DFT results

a-InGaZnO (In:Ga:Zn = 2:1:3), hydroxyl's H at interstitial H (charge -1; with two electrons trapped on metals) / r2SCAN meta-GGA (remark: such values missed their lab check, which had only other elements; a learned potential made the glass; most sites may ionize in a larger cell; some sites aren't minima in HSE06; most sites include a lasting rearrangement of the glass; most sites are probably less stable than at charge +1) / ²H quadrupole coupling constant magnitude C_Q averaged over the 4 sites where the parent O is coordinated by 3 Zn: 0.205 MHz
amorphous Al2O3 layer contacted on both sides by W(110), W atom (bonded to 14 W at 2.73 to 3.22 Å; 4.4 Å into the electrode from the electrode's outer plane) in a stack / r2SCAN meta-GGA (remark: one small model of the interface; the stack has a lower, rebuilt form) / ground-state Bader charge of W: -0.02 e
α-aluminum oxide (No. 167), Al-site Be, total spin moment of 2 μB in the +1 charge state and 1 μB in the 0 charge state / HISS / mass-weighted atomic displacement between the relaxed +1 and 0 charge states: 1.60 amu^½ Å / peak atomic displacement for the +1/0 charge-state pair: 0.16 angstrom
reaction Sc(Me-amd)Cp2(g) + 25/4 [AlH(CH3)2]2(g) → Al3Sc(s) + 2 AlCp(g) + 15/2 Al(CH3)3(g) + C2H4(g) + 2 HCN(g) + 13/2 H2(g) + 5/2 CH4(g), Me-amd: N,N'-dimethylacetamidinate / optB88-vdW//rev-vdW-DF2 (remark: this method missed its lab check, putting depositions too far uphill) / reaction energy (electronic): 10.93 eV / free energy of reaction, ΔG_r, at 200 °C and a partial pressure of 1 bar for each gas: 0.63 eV / free energy of reaction, ΔG_r, at 300 °C and a partial pressure of 1 bar for each gas: -1.31 eV / free energy of reaction, ΔG_r, at 400 °C and a partial pressure of 1 bar for each gas: -3.24 eV